Compound, Case, Functional, Remark, Result
a-In–Ga–Zn–O with cation ratio In:Ga:Zn = 3:1:2, "O atom (bonded to 2 In and 1 Ga; to 1 In, 1 Ga and 1 Zn without the defect; 3.98 Å from the defect) at an O vacancy holding one H (charge -1; as H on metal; the missing O was bonded to 1 In, 1 Ga and 2 Zn; nearest metals Zn at 1.9 Å, Ga at 1.9 Å, Zn at 2.4 Å, In at 3.2 Å and Ga at 3.4 Å)", LAK on r²SCAN geometries, "such values missed their lab check; a learned potential made the glass; it may ionize in a larger cell; metals trap two of the electrons, and in HSE06 such forms are almost never as stable as charge +1", ¹⁷O quadrupole coupling constant (C_Q) 4.57 MHz
amorphous InZnO_x (In/Zn = 5/1), "O atom (bonded to 2 In and 1 Zn; 2.75 Å from the defect) at an O vacancy (charge 0; the missing O was bonded to 1 In and 2 Zn; nearest metals In at 1.7 Å, Zn at 1.7 Å, Zn at 2.6 Å, In at 3.5 Å and In at 3.6 Å)", HSE06 on r²SCAN geometries, such values missed their lab check; a learned potential made the glass, ¹⁷O quadrupole coupling constant (C_Q) 5.38 MHz
a-InGaZnO4 model prepared by cooling at 3 K/ps, "O atom (bonded to 2 Ga and 1 Zn; 3.14 Å from the defect) at an O vacancy holding one H (charge -1; as H on metal; the missing O was bonded to 1 In, 1 Ga and 1 Zn; nearest metals In at 1.7 Å, Ga at 1.8 Å, Zn at 2.1 Å, Zn at 2.8 Å and Ga at 3.1 Å)", LAK on r²SCAN geometries, "such values missed their lab check; a learned potential made the glass; metals trap two of the electrons, and in HSE06 such forms are almost never as stable as charge +1", ¹⁷O quadrupole coupling constant (C_Q) -4.41 MHz
a-In–Ga–Zn–O with cation ratio In:Ga:Zn = 1:3:2, "O atom (bonded to 1 In and 2 Ga; 3.38 Å from the defect) at interstitial H (charge +1; as a hydroxyl; nearest metals Ga at 2.5 Å, Zn at 2.7 Å, In at 2.8 Å, Ga at 3.4 Å and Ga at 3.4 Å)", r2SCAN, such values missed their lab check; a learned potential made the glass, ¹⁷O quadrupole coupling constant (C_Q) 5.69 MHz; asymmetry η_Q of the quadrupole coupling tensor 0.43